First-principles data

hydroxylated hexagonal La₂O₃(0001) with a surface OH concentration of 10.0 × 10¹⁴ cm⁻², C atom (in C5H7O2; bonded to O and 2 C; one of 2 alike) of reacted acetylacetone (enol) (split into C5H7O2 (on La) and H (on O)), coverage 0.83 per nm²
functional: r²SCAN+rVV10
remark: one of several forms of this termination; the surface is metastable, as it has a lower form; other products may be lower
bond distance R(C–O): 1.26 Å
smallest bonded C–C distance: 1.42 Å
C-C bond length (max): 1.51 Å
height h above the top non-H atom of the adsorbate-free slab: 1.8 Å

initially bare Ge(100), with buckled dimers (p(2×2)), after adsorbing 9.4 S per nm², removal of one surface atom as Ge(g), 1.28 nm² cell
functional: HSE06//r²SCAN+rVV10
remark: not checked against measurements; a rebuilt layer, which a real surface needn't reach; an upper bound
lowest removal energy found among the sites, with any ligands supplied by the surface: 4.87 eV

Ti₃AlC(001)/amorphous HfO₂/Ti₃AlC(001), Ti atom (bonded to 1 C at 2.15 Å, 2 O at 2.22 to 2.28 Å and 2 Al at 2.93 to 3.14 Å; bonded to the added O; in the electrode's outer plane) at interstitial O (1.2 Å outside the electrode's outer plane) in a stack
functional: r²SCAN ΔSCF
remark: atoms' shifts narrowly missed their lab check; one small model of the interface; includes a wider rearrangement of the stack; the stack's own moments are left out
Ti 2p3/2 core-electron binding energy (CEBE) from the Fermi level, with one-line calibration to experiment: 454.57 eV
Ti 2p core-level shift relative to the mean binding energy inside the defect-free electrode: 0.35 eV

the reactant complex of the gas-phase protolysis Al(CH3)2Cl + H2O2 → Al(CH3)(OOH)Cl + CH4, singlet
functional: ωB97X-D3(BJ)
Al-C internuclear distance for the bond broken in going from reactants to products: 1.95 Å
Mayer bond order (MBO) of the Al–C bond cleaved during the reaction: 1.08
H-O internuclear distance for the bond broken in going from reactants to products: 0.97 Å
Mayer bond order (MBO) of the H–O bond cleaved during the reaction: 0.93
Al–O distance (bond formed in the reaction): 2.02 Å
Mayer bond order of the new Al–O bond made by the reaction: 0.49

the reaction NiCl2* + Si* → NiCl* + SiCl* on Ni(111)
functional: harmonic transition-state theory on rev-vdW-DF2
remark: this method missed its lab check on barriers; the saddle is only one stage's, and another may be higher; DFT didn't follow the whole path
log10 of the reverse reaction rate per site in s⁻¹ at unit coverages and 300 °C: 12.2

2H-WS2 (P63/mmc) with F on 6.25% of the S sites (2.3×10²¹ cm⁻³), bulk layered crystal, periodic array of neutral dopants, at the undoped r2SCAN+rVV10 lattice, site symmetry m, no spin-orbit coupling
functional: TASK on r²SCAN+rVV10 geometries
remark: not checked against measurements; another form is close in energy, and other methods may prefer it
VBM shift upon doping, with host-core alignment: -0.045 eV
Bloch spectral weight of the VB edge: 95 %
F character at the top of the valence band: 0.6 %
exchange splitting of the valence band maximum (minority minus majority spin): 0.061 eV

P-4m2 InAlP₂ doped with 1.4×10^21 cm^-3 Si on P sites (6.25% substitution), ordered alloy, periodic array of neutral dopants, at the undoped r2SCAN lattice, no spin-orbit coupling
functional: HSE06 on r²SCAN geometries
remark: not checked against measurements; unreliable, as the coarse k-mesh may polarize the carriers falsely; its carriers are neither clearly free nor bound
CBM spin splitting (minority − majority): 0.025 eV

rhombohedral antimony tritelluride (R-3m), Bi_{Te}, on the 6c site with 3 Sb neighbours at a mean 3.00 Å
functional: r²SCAN+rVV10 with HSE06 band edges + a hydrogenic model with r²SCAN's band mass
remark: an unsure finite-size correction; spin-orbit coupling matters here, and is left out; this method missed its lab check
acceptor ionization energy (-/0): 0.00 eV
(-/0) acceptor level below the conduction band: 0.43 eV

initially bare Cu(111), after adding 9.1 Cl per nm², one impact of a neutral 25 eV Ar atom, incident along the normal, aimed at a point 0.1 Å from the highest Cu atom, on a line that passes 1.83 Å from Cl 1.6 Å above the top and 1.97 Å from Cl 1.6 Å above the top, slab at 0 K
functional: r²SCAN molecular dynamics
remark: the adsorbed layer starts crowded, so much of this may come from its strain's release; one trajectory, not a mean
kinetic energy of the retained atoms at the end of the 551 fs run: 4.22 eV
final potential energy gain after 551 fs: 4.46 eV
cumulative energy removed by heat-bath damping at the end of the run (t = 551 fs): 15.73 eV

H₃PO₄-mediated hydrolysis of the Si-O bond in the Si(CH₂SiH₃)(OH)₂-OSiH₃ cluster (low-k film or silane monolayer model) in aqueous solution, 3 further explicit waters, etchant at 1 mol/L, associative path
functional: ωB97M-V/SMD//B3LYP-D4
remark: this method missed its lab check
activation free energy at 25 °C (largest rise from the reactants or any earlier minimum): 95.1 kJ/mol
base-10 logarithm of the per-bond Eyring rate in s⁻¹ at 25 °C and an etchant concentration of 1 mol L⁻¹: -3.9
log_10 of the per-bond second-order Eyring rate constant (M⁻¹ s⁻¹) at 25 °C in the dilute limit: -3.9

indium gallium oxide (amorphous, 2 In per 1 Ga), In atom (bonded to 6 O at 2.13 to 2.25 Å) (the lower in coupling of 2 such), defect-free, quenched sample 4
functional: HSE06 on r²SCAN geometries
remark: such values missed their lab check, which had only other elements; a learned potential made the glass
¹¹⁵In quadrupole coupling C_Q (eQV_zz/h): -73 MHz

indium zinc oxide (amorphous, 2 In per 1 Zn), Zn atom (bonded to 4 O and 1 H; to 4 O without the defect; 2.03 Å from the defect) at interstitial H (charge -1; as H on metal; nearest metals Zn at 2.0 Å, In at 2.0 Å, Zn at 2.0 Å, Zn at 2.3 Å and Zn at 3.1 Å)
functional: LAK on r²SCAN geometries
remark: such values missed their lab check; a learned potential made the glass; it may ionize in a larger cell; usually not the lowest form at this charge
⁶⁷Zn quadrupolar coupling constant C_Q: 27.1 MHz

ZrO₂ in the polar orthorhombic Pca2_1 phase, (011) film at -3% biaxial strain, uniform polarization reversal with oxygen crossing the cation planes, through Pbcm
functional: r²SCAN+rVV10
remark: this method missed its lab check; real films switch at far lower fields
Ec (intrinsic, max. path slope, forward): 12.7 MV/cm
theoretical intrinsic coercivity from the steepest slope of the polarization-reversal path, backward: 12.7 MV/cm

a-SiOC (9 at.% C, H-free, Si₄₂C₁₀O₆₄ supercell), reaction Si-O + H2S → Si-SH + H-O of one molecule with one Si-O bond, at one 1.66 Å bond picked as typical, with the attacked Si bonded to 3 O and 1 C, and the leaving O to 2 Si at an angle of 129° to the bond
functional: PBE0-D3(BJ) on r²SCAN+rVV10 geometries
remark: the glass is a bond-switching model
calculated electronic gap of the cell at k = 0 before the gas molecule enters: 7.16 eV
calculated Γ-point band gap of the supercell in the pre-reaction complex: 5.99 eV
calculated supercell band gap at Γ in the product state: 7.06 eV

hydroxylated α-Al₂O₃(0001) surface with 15.3 bridging OH groups per nm², C atom (in C2H6Al; bonded to 3 H and Al; one of 2 alike) of the adsorbed product of the step O-H* + AlMe3 → O-AlMe2* + CH4, coverage 0.73 per nm²
functional: PBEsol ΔSCF on r²SCAN+rVV10 geometries
remark: not checked against measurements; the product may have lower forms
shift in C 1s binding energy from that of C bonded to 3 H and Al in gaseous trimethylaluminum (TMA): -1.97 eV

single Cu adatom on Bi-substituted Ta(110) (Bi in 1/4 of the top layer)
functional: r²SCAN+rVV10
remark: this method missed its lab check on metal adatoms; the added element's arrangement is assumed; one such structure, met by chance
atomic adsorption energy with respect to the isolated atom, once incorporated into or reconstructing the surface: -4.576 eV

β-Si3N4(0001) with 6.0 NH2 and 6.0 NH per nm², band of the rock of NH2 bonded to Si (2 modes per cell) at the reacting site before the step N-HfCl(NH2)2* + NH3 → N-Hf(NH2)3* + HCl (earlier: HfCl4 binds at N-H and loses Cl as HCl, then NH3 replaces the grafted group's Cl with NH2, releasing HCl (twice)), 1.5 nm² cell
functional: rev-vdW-DF2
remark: such values missed their lab check in r2SCAN+rVV10
intensity-weighted band center in the harmonic approximation: 895 cm^-1

reaction Zr(CH3O)(MeCp)2(CH3)* + H* → Zr(CH3O)(MeCp)2* + CH4* on Al-terminated D023-ZrAl3(110)
functional: rev-vdW-DF2
Zr–C distance in the transition state, breaking bond: 2.51 Å
C···H distance in the TS geometry (bond making): 1.44 Å
magnitude of the imaginary vibrational wavenumber at the saddle point, slab kept rigid: 990 cm^-1
net atomic Bader charges summed over the adsorbate in the transition state: -0.60 e
ZPE correction to Ea,fwd: 0.06 eV

unfunctionalized RuO₂(110), ordered monolayer of the thiol C4H10S (R-SH → RS* + H*, R = butyl, H* on a surface anion), 2.55 molecules per nm², 1 per cell
functional: BEEF-vdW on rev-vdW-DF2 geometries
remark: not checked against measurements; r2SCAN+rVV10's magnetism here may be an artefact; without spin, though the layer may be magnetic
per-molecule reaction energy ΔEr (from the uncoated surface and gaseous reactant, ΔEr < 0 favorable): -2.02 eV

gaseous Ti(CH2SiMe3)Cl3, name: trichloro(trimethylsilylmethyl)titanium
functional: G0W0@ωB97X-D3(BJ)//ωB97X-D3(BJ)
remark: not checked against measurements
ionisation energy of occupied level 13, counted from the highest, degenerate levels grouped: 14.9 eV
ionisation energy of occupied level 14, counted from the highest, degenerate levels grouped: 15.9 eV
ionisation energy of occupied level 15, counted from the highest, degenerate levels grouped: 21.9 eV
ionisation energy of occupied level 16, counted from the highest, degenerate levels grouped: 22.2 eV
ionisation energy of occupied level 17, counted from the highest, degenerate levels grouped: 23.3 eV
ionisation energy of occupied level 18, counted from the highest, degenerate levels grouped: 24.5 eV

HfZrO4 (Pc), Al on Hf's site next to W on Hf's site, an ordered alloy, in its lowest form at each charge
functional: DFT-r2SCAN
remark: the supercell may bias an open shell's anisotropy; not checked against measurements
lowest diagonal component of the elastic dipole tensor in its principal axes, for charge state -1 and a Fermi level at the valence band edge (positive if it swells the crystal): -9.4 eV
middle principal elastic dipole moment at charge -1, Fermi level at VBM (sign convention: positive expands the crystal): -8.6 eV
largest elastic dipole eigenvalue at charge -1, Fermi energy at the valence-band maximum (positive if the lattice expands): -1.1 eV

amorphous InGaZnO₄ with a low mass density of 5.53 g cm⁻³, Ga atom (neighbours O at 1.83, 1.90 and 1.95 Å; H at 1.54 Å; nearest metal Ga at 2.71 Å; 1.54 Å from the defect) at interstitial H (charge -1; as H on metal; nearest metals Ga at 1.5 Å, Ga at 2.7 Å, Ga at 2.8 Å, Ga at 3.2 Å and Zn at 3.3 Å)
functional: LAK on r²SCAN geometries
remark: such values missed their lab check; a learned potential made the glass; usually not the lowest form at this charge; includes a lasting rearrangement of the glass
⁷¹Ga NMR quadrupolar coupling parameter C_Q: 32.9 MHz
ηQ: 0.70

step N₂H₄* + O* → NH₂NH* + OH* on Ru(10-15) with a preadsorbed O coverage of 8.9 nm⁻², 1.35 nm² cell
functional: RPBE//rev-vdW-DF2
remark: not checked against measurements; the layer rearranges into a higher form than its reference, and a lower one may exist; the search may have missed a lower arrangement of the layer
reaction energy with each species adsorbed separately: -0.15 eV

one Mn adatom at the A step of Au(111), the step with a square microfacet
functional: transition-state theory on r²SCAN+rVV10
remark: this method missed its lab check on barriers
hopping rate per path for step descent at 25 °C: 4.3e+06 s⁻¹
hopping rate per path for step descent at 100 °C: 6e+07 s⁻¹
hopping rate per path for step descent at 250 °C: 1.2e+09 s⁻¹
hopping rate per path for step descent at 400 °C: 6.6e+09 s⁻¹

reaction Ti(N(CH3)2)2Cl2(g) + 2 SiH3N(CH3)2(g) → TiSi2(s) + 4 CH3NCH2(g) + 4 H2(g) + 2 HCl(g)
functional: RPBE//rev-vdW-DF2
remark: this method missed its lab check, putting depositions too far uphill
reaction energy (electronic): 6.41 eV
reaction free energy at 200 °C with each gas at 1 bar: 1.35 eV
reaction free energy at 300 °C with each gas at 1 bar: 0.47 eV
reaction free energy at 400 °C with each gas at 1 bar: -0.42 eV

the aqueous cleavage of the Ge-O bond of GeH3-OH by F⁻, 3 further explicit waters, etchant at 1 mol/L, associative path
functional: r²SCAN-D4/SMD//B3LYP-D4
remark: this method missed its lab check; the change with temperature is unreliable; rough, as its top isn't a saddle
base-10 logarithm of the per-bond Eyring rate in s⁻¹ at 80 °C and an etchant concentration of 1 mol L⁻¹: -0.5

gallium zinc oxide (amorphous, 5 Ga per 1 Zn), O atom (bonded to 3 Ga at 1.84 to 1.99 Å) (the lower in coupling of 2 such), defect-free, quenched sample 5
functional: HSE06 on r²SCAN geometries
remark: such values missed their lab check; a learned potential made the glass
C_Q (e²qQ/h) of ¹⁷O: 3.95 MHz

regular Si-O bond near the interface of SiO2 on relaxed Si0.25Ge0.75(001), 0.4 Å into the Si0.25Ge0.75 from interface 1, total charge 0, reaction: Si-O + H2 → Si-H + H-O
functional: r²SCAN + harmonic transition-state theory
remark: one path at one site in one model; only H's modes are counted; no tunnelling; not checked against measurements
hydrogen/deuterium rate ratio of the forward reaction at 125 °C: 2.1
hydrogen/deuterium rate ratio of the forward reaction at 400 °C: 2.1

MgZn₃Se₄ (P-43m), Cd_{Zn}, an ordered alloy, with the pure elements as reservoirs
functional: DFT-HSE06
remark: not checked against measurements
defect formation energy E^f for a mid-gap Fermi level: 0.34 eV
equilibrium charge state for a mid-gap Fermi level: 0.00 e
formation energy (charge 0, Fermi level at VBM): 0.34 eV

β-gallia (C2/m), Cl_{O}–Zn_{Ga} pair, charge +1, spin 1/2, on the Ga site with 4 O at a mean 1.84 Å and the O site with 3 Ga at a mean 1.91 Å, about C1 symmetry, nucleus: Cl with 1 Zn at 2.31 Å and 2 Ga at 2.35 to 2.37 Å, part of the defect, 3.18 Å from the atom with the most spin
functional: PBEsol on HSE06 geometries
remark: the isotropic part lacks core polarization; in a test radical the isotropic part was over 25% off the all-electron value
isotropic hyperfine parameter A_iso of chlorine-35: -0.22 MHz
anisotropic ³⁵Cl hyperfine parameter b (A∥ = a + 2b): 1.38 MHz

Ni₂Al₃ (P-3m1), Si_{Al}, the lowest of the inequivalent sites
functional: RPBE on r²SCAN geometries
remark: not checked against measurements
Si impurity formation energy, referenced to bulk Si and bulk Al: 0.12 eV

wurtzite aluminium nitride, Ca_{Al}–Zn_{Al} pair, charge 0, spin 1, about C1 symmetry, nucleus: Al with 4 N at 1.86 to 1.90 Å, 1.9 Å from the atom with the most spin, the higher in isotropic coupling's size of 2 such
functional: r²SCAN on HSE06 geometries
remark: the isotropic part lacks core polarization
isotropic hyperfine parameter a for ²⁷Al: -12.8 MHz
²⁷Al anisotropic hyperfine constant b (A∥ = a + 2b): 0.25 MHz